Simulation summary

| compound | system | theory | remark | E$_{seg}$^FS (substitutional site in bulk Ir → as-cleaved surface site, negative = bound) [eV] |
|---|---|---|---|---|
| Th solute at the Σ9(114)[1$\bar{1}$0] STGB in fcc Ir | solute concentration at the boundary of 1 atom/1.25 nm² | r²SCAN | not checked against measurements; the parted cell's thin grains changed as it relaxed | -4.83 |